{"formula": "RhCo₄Ag", "sg": "P6̄", "xc": "RPBE", "volume [Å³/atom]": 13.2}
{"formula": "CaTi4S8", "sg": "R-3m", "case": "+2% uniaxial strain along [11-20]", "xc": "GGA-PBE", "mean density of states in a window of roughly ±0.4 eV centred on EF [states/eV per atom]": 0.481, "strain energy per atom [meV/atom]": 2.808, "applied uniaxial stress (σ > 0 for tension) [GPa]": 2.183}
{"formula": "In₅P₂As₃", "sg": "Imm2", "case": "-1% isotropic strain within the (010) plane", "xc": "GFN1-xTB (tight binding)", "remark": "without LO-TO splitting", "maximum zone-center phonon frequency (no LO-TO splitting) [1/cm]": 346}
{"formula": "raspite-type PbWO₄", "case": "uniaxial strain ε = +0.5% along [100]", "xc": "PET-OMat-S (machine-learned potential)", "strain energy per atom [meV/atom]": 0.068, "applied uniaxial stress (σ > 0 for tension) [GPa]": 0.270}
{"formula": "LaMnRuSi2", "sg": "I-4m2", "xc": "GGA-PBEsol", "net magnetization [Bohr magnetons per atom]": 0.50}
{"formula": "Ga₂AlPAs₂", "sg": "P3m1", "xc": "HSE", "calculated minimum direct band gap [eV]": 1.722}
{"formula": "SiGe", "sg": "Pmma", "case": "-1.2% isotropic strain within the (100) plane", "xc": "GGA-PBE", "volume [Å³/atom]": 21.7}
{"formula": "Al₂AsSb", "sg": "R3m", "case": "-1% isotropic strain within the (112̄0) plane", "xc": "GGA-PBE", "volume [Å³/atom]": 26.4}